{"compound": "Mn₂Co₅Si₁₂", "space_group": "P4/mmm", "method": "r²SCAN", "bulk modulus K [GPa]": 208}
{"compound": "CoAlO₃", "space_group": "R3c", "method": "r²SCAN", "bulk modulus K [GPa]": 265}